r²SCAN+rVV10 predicts that PbAuInO5 [P3m1] has a magnetization M of 0.0 μ_B/atom.
r²SCAN+U predicts that the (110) surface of MnO2 [I4/m] has an ionisation energy of 7.6 eV.
r²SCAN+rVV10 gives WOI$_{2}$ [No. 131] a density of 7.24 g/cm^3, a decomposition energy ΔE$_{d}$ (compound minus competing phases) of 147 meV per atom, a cohesion energy of 4.32 eV per atom and a N(E$_{F}$) of 0.34 per eV per atom.
r2SCAN meta-GGA gives Li$_{3}$MnO$_{4}$ [No. 31] a density of 2.81 g/cm^3, a decomposition energy ΔE$_{d}$ (compound minus competing phases) of 2 meV per atom and a cohesion energy of 4.49 eV per atom.